Calculated properties

clean TiN(100), Mo(CO)6 adsorbed on a full inhibitor layer of methanethiol (bound by MeSH → CH3S* + ½ H2; 6.2 per nm²), slab cell with a surface area of 1.78 nm² by optB88-vdW//r2SCAN+rVV10 (remark: not checked against measurements) => E<sub>ads</sub> of the molecule (negative = bound) -0.51 eV
amorphous HfO<sub>2</sub> with 6.7 OH per 100 Å² of surface, (cyclopentadienyl)tris(dimethylamido)zirconium adsorbed on a full inhibitor layer of butanethiol (bound by BuSH + OH* → C4H9S* + H2O; 3.3 per nm²), slab cell with a surface area of 1.19 nm² by ωB97M-V//r2SCAN+rVV10 (remark: not checked against measurements; one patch of a glass that a learned potential made) => E<sub>ads</sub> of the molecule (negative = bound) -1.00 eV